Calculated properties

| crystal | symmetry | case | functional | DOS within ~0.4 eV of E<sub>F</sub> [states/eV per atom] |
|---|---|---|---|---|
| CaY<sub>2</sub>Cu<sub>6</sub> intermetallic | P6/mmm, hexagonal | - | OFR2 | 0.579 |
| Sr<sub>2</sub>InSn intermetallic | P2<sub>1</sub>/m, monoclinic | - | r²SCAN | 0.489 |
| NbAuAl | P63/mmc | neutral Au vacancy, 36-atom cell | vdW-DF-C09 | 0.792 |
| NiAs-type AlP | P6<sub>3</sub>/mmc, hexagonal | - | r²SCAN | 0.140 |
| Mg<sub>2</sub>NiAl<sub>3</sub> intermetallic | P6<sub>3</sub>/mmc, hexagonal | neutral vacancy on the aluminum sublattice, 36-atom cell | r²SCAN | 0.310 |
| LaZrN2 | R-3m | - | optB86b-vdW | 0.285 |
| ZrRhNiIn intermetallic | F-43m, cubic | indium-site cadmium, 1 in 8 | r²SCAN+rVV10 | 0.737 |
| platinum niobium selenide (PtNb<sub>2</sub>Se<sub>6</sub>) | C2/m, monoclinic | - | r²SCAN | 0.181 |